First-principles data

## cleavage of the Si–N bond of the silicon nitride cluster model Si(NH2)2F-NHSiH3 by NH3 in aqueous solution, 3 extra explicit H2O, [etchant] = 1 M, associative pathway
ωB97M-V/SMD//B3LYP-D4 results
remark: this method missed its lab check
ΔG for forming the fourth intermediate, an adduct, from the isolated reactants at 25 °C: 68.8 kJ/mol
Gibbs free energy of TS5 (H transfer) relative to the separated reactants at 25 °C: 69.7 kJ/mol
G_rel of the 5th intermediate (adduct, T = 25 °C, referenced to separated reactants): 64.1 kJ/mol
ΔG(TS6, Si–N cleavage) vs. separated reactants at 25 °C: 72.7 kJ/mol
Gibbs free energy change from the separated reactants to the product complex at 25 °C: 4.8 kJ/mol

## the aqueous cleavage of the Si-N bond of Si(NH2)2(OH)-NHSiH3 (a cluster model of silicon nitride) by water (helped by H2SO4), 3 further explicit waters, etchant at 1 mol/L, its parts already together, associative path
LC-ωPBE-D3(BJ)/SMD//B3LYP-D4 results
remark: this method missed its lab check
ΔG for forming the fourth intermediate, an adduct, from the isolated reactants at 25 °C: -62.1 kJ/mol
ΔG(TS5, Si-N breaking) at 25 °C relative to separated reactants: -39.5 kJ/mol
Gibbs free energy change from the separated reactants to the product complex at 25 °C: -138.9 kJ/mol